Computed values

When Zr3Ru3As2P (space group #189) is calculated with GGA-PBEsol, the electron-phonon-coupling-weighted log-average phonon energy is 14.4 meV, the λ_L (clean limit) is 90 nm, the ξ_clean is 18 nm, the superconducting gap variation over the Fermi surface is 31 %, the twice the first moment of the Eliashberg function α²F(ω) is 317 meV² and the J_d (clean limit) is 70 MA/cm².
When Li2AgB (space group #164) is calculated with GGA-PBEsol, the electron-phonon-coupling-weighted log-average phonon energy is 23.8 meV and the twice the first moment of the Eliashberg function α²F(ω) is 711 meV².
When LiLuHg2 (space group #225) is calculated with GGA-PBEsol, the electron-phonon-coupling-weighted log-average phonon energy is 5.4 meV, the λ_L (clean limit) is 41 nm, the ξ_clean is 300 nm, the superconducting gap variation over the Fermi surface is 31 % and the twice the first moment of the Eliashberg function α²F(ω) is 90 meV².
We ran GGA-PBEsol on LaOs2Ge2 (space group #139) and found that its electron-phonon-coupling-weighted log-average phonon energy is 12.2 meV and its twice the first moment of the Eliashberg function α²F(ω) is 82 meV².
When NaAgIn4Pb (space group #123) is calculated with GGA-PBEsol, the electron-phonon-coupling-weighted log-average phonon energy is 5.0 meV, the λ_L (clean limit) is 44 nm, the ξ_clean is 188 nm, the superconducting gap variation over the Fermi surface is 22 % and the twice the first moment of the Eliashberg function α²F(ω) is 51 meV².
We ran GGA-PBEsol on ReAl (space group #129) and found that its electron-phonon-coupling-weighted log-average phonon energy is 18.1 meV and its twice the first moment of the Eliashberg function α²F(ω) is 79 meV².
We ran GGA-PBEsol on Y2ON (space group #141) and found that its electron-phonon-coupling-weighted log-average phonon energy is 34.8 meV, its λ_L (clean limit) is 40 nm, its ξ_clean is 1881 nm and its twice the first moment of the Eliashberg function α²F(ω) is 605 meV².
We ran GGA-PBEsol on CaIn5Sn2 (space group #123) and found that its electron-phonon-coupling-weighted log-average phonon energy is 6.0 meV, its λ_L (clean limit) is 40 nm, its ξ_clean is 118 nm, its superconducting gap variation over the Fermi surface is 27 % and its twice the first moment of the Eliashberg function α²F(ω) is 75 meV².
We ran GGA-PBEsol on Sc2BeZn3 (space group #166) and found that its electron-phonon-coupling-weighted log-average phonon energy is 19.3 meV, its λ_L (clean limit) is 58 nm, its ξ_clean is 169 nm, its superconducting gap variation over the Fermi surface is 60 %, its twice the first moment of the Eliashberg function α²F(ω) is 278 meV² and its thermodynamic critical field μ₀H_c(T = 0 K) is 26 mT.
We ran GGA-PBEsol on Sc2MoC2N (space group P-3m1) and found that its electron-phonon-coupling-weighted log-average phonon energy is 19.9 meV, its λ_L (clean limit) is 77 nm, its ξ_clean is 14 nm, its superconducting gap variation over the Fermi surface is 41 % and its twice the first moment of the Eliashberg function α²F(ω) is 1428 meV².
We ran GGA-PBEsol on Ti2NbIn (space group #123) and found that its electron-phonon-coupling-weighted log-average phonon energy is 16.0 meV, its λ_L (clean limit) is 56 nm, its ξ_clean is 124 nm, its superconducting gap variation over the Fermi surface is 45 % and its twice the first moment of the Eliashberg function α²F(ω) is 218 meV².
When V3Re3OsSi (space group #166) is calculated with GGA-PBEsol, the electron-phonon-coupling-weighted log-average phonon energy is 22.1 meV and the twice the first moment of the Eliashberg function α²F(ω) is 170 meV².
We ran GGA-PBEsol on L12-ordered AgAu3 and found that its electron-phonon-coupling-weighted log-average phonon energy is 9.5 meV and its twice the first moment of the Eliashberg function α²F(ω) is 20 meV².
When TaNb2GaB4 (space group #187) is calculated with GGA-PBEsol, the electron-phonon-coupling-weighted log-average phonon energy is 30.7 meV, the λ_L (clean limit) is 41 nm, the ξ_clean is 1328 nm and the twice the first moment of the Eliashberg function α²F(ω) is 917 meV².
We ran r²SCAN on PdH (space group #160) and found that its electron-phonon-coupling-weighted log-average phonon energy is 30.2 meV, its clean-limit London penetration depth (r2SCAN) is 44 nm, its coherence length ξ of the defect-free superconductor calculated with the r2SCAN functional is 14 nm, its relative spread of the superconducting gap Δ_k across the Fermi surface in r2SCAN is 52 % and its λ⟨ω²⟩ (r2SCAN) is 2061 meV².
We ran GGA-PBEsol on C15 Laves phase BaPt2 and found that its electron-phonon-coupling-weighted log-average phonon energy is 9.7 meV and its twice the first moment of the Eliashberg function α²F(ω) is 39 meV².